Simulation summary

Crystal & Space group & Case & Functional & Size of cubic forces relative to harmonic forces in per cent for classical thermal motion & 100 × τ$_{4ph}$⁻¹/τ$_{total}$⁻¹ for heat-carrying modes & Percentage of lattice thermal conductivity from wave-like tunnelling \\
\hline
La$_{3}$O$_{4}$Br & Cmcm & T/K = 300 & r2SCAN & 15 & 13 & 7 \\
NiFeS4 & P21/c & at 600 K & r2SCAN & 17 & 10 & 3 \\